DFT results

1. UH₄I₅ in I4: r²SCAN+rVV10 electron density of states mass 5.7 m_e, effective density of conduction states at 300 K 3.5e+20 per cm³, distance to the next conduction band of its spin 0.17 eV, hole mass 3.3 m_e, hole density of states mass 4.8 m_e, effective density of valence states at 300 K 2.6e+20 per cm³